At the DFT-PBEsol level, Ta2MoZnGa [Pmc21] (remark: doubtful: the cell and its end members may not have kept one structure) shows an energy of mixing from Ta2MoGa2 and Ta2MoZn2 in the P4/mbm structure of -33.26 meV/atom.
According to DFT-r2SCAN, Ta4Mo2ZnGa3 [Amm2] (remark: doubtful: the cell and its end members may not have kept one structure) has an energy of mixing from Ta2MoGa2 and Ta2MoZn2 in the P4/mbm structure of -26.57 meV/atom.